Cu3BiS4 in I-42m; r²SCAN+SOC; mean density of states in a window of roughly ±0.2 eV centred on EF 0.599 states/eV per atom
PtNiCu2 in P4/mmm; LDA; E_form -0.06 eV atom⁻¹
CuPt-ordered Ga0.5Al0.5As in R3m, under biaxial strain of +1.5% in the (0001) plane; HSE06; computed min. direct gap 1.405 eV
TiCoIrAl in Pmmm; LDA; magnetic moment 0.12 Bohr magnetons per atom
Li4CuNBrCl in Imm2, +1% (010) biaxial strain, out-of-plane dimension fixed; PBEsol (remark: doubtful); ε(0) 9.6
NiB4 in R-3m, +2% biaxial strain in the (0001) plane, other dimensions held; PBEsol; lowest zone-centre optic mode frequency (negative when imaginary) 272.9 cm⁻¹
MgGeN2 (magnesium germanium nitride) in I-42d; PBEsol; ε(0) 9.4
Mg2AuNi in P4/mmm; PET-OMat-S (machine-learned potential); lowest zone-centre optic mode frequency (negative when imaginary) 71.05 cm⁻¹